1. wurtzite GaN (P63mc), Sb on Ga's site, net spin 1 μB at charge +1 and 0 μB at charge 0: HISS + one-dimensional multiphonon theory with HSE06 coupling (remark: one vibration describes it poorly; near or past the s-wave limit, so it only shows fast capture; such values missed their lab check badly, and real capture can be far faster) direct multiphonon capture cross-section at 300 K (electron capture at charge +1) 5.9e-12 cm²
2. β-Si3N4 (P63/m), interstitial Si, net spin 1 μB at charge -3 and 0 μB at charge -4, in a metastable form at charge -3: HISS + one-dimensional multiphonon theory with HSE06 coupling (remark: an unsure charge correction; the repulsion is overstated; such values missed their lab check badly, and real capture can be far faster) direct multiphonon capture cross-section at 300 K (electron capture at charge -3) 1.2e-22 cm²
3. monoclinic hafnium oxide, point defect C_i, net spin 1 μB at charge +3 and 0 μB at charge +2, in a metastable form at charge +2: r2SCAN + one-dimensional multiphonon theory with HSE06 coupling (remark: one charge is never the lowest (negative U); other routes probably dominate; such values missed their lab check badly, and real capture can be far faster) direct multiphonon capture cross-section at 300 K (electron capture at charge +3) 3.8e-16 cm²
4. 4H-silicon carbide, point defect Ta_i, net spin 1 μB at charge +4 and 0 μB at charge +3: HISS + one-dimensional multiphonon theory with HSE06 coupling (remark: the same atoms are lower as another defect; an unsure charge correction; the repulsion is overstated; depends on where the coupling is taken; such values missed their lab check badly, and real capture can be far faster) direct multiphonon capture cross-section at 300 K (hole capture at charge +3) 1e-21 cm²
5. IGZO (P2/m), Va_O–Va_Zn complex, with its cations ordered, on the O site with 2 Ga + 2 Zn neighbours at a mean 1.99 Å, net spin 0 μB at charge +2 and 1 μB at charge +1, in a metastable form at charge +1: HSE06 + one-dimensional multiphonon theory (remark: one charge is never the lowest (negative U); such values missed their lab check badly, and real capture can be far faster) direct multiphonon capture cross-section at 300 K (hole capture at charge +1) 1e-24 cm², direct multiphonon capture cross-section at 450 K (hole capture at charge +1) 5.2e-23 cm², direct multiphonon capture coefficient at 300 K (hole capture at charge +1) 8.2e-18 cm³/s
6. silicon, point defect Cl_Si, net spin 1 μB at charge +2 and 0 μB at charge +1: r2SCAN + one-dimensional multiphonon theory with HSE06 coupling (remark: the spin is unsure; may be a broken-symmetry spin state; one charge would lose its carrier to a band; such values missed their lab check badly, and real capture can be far faster) direct multiphonon capture cross-section at 300 K (hole capture at charge +1) 1.5e-16 cm²